Computed values

crystal & symmetry & case & functional & directional harmonic mean hole mass ⟨1/mh*⟩⁻¹ [m_e] \\
\hline
YInGa2O6 & P-3m1 & -3% biaxial strain in the (0001) plane & LAK & 2.071 \\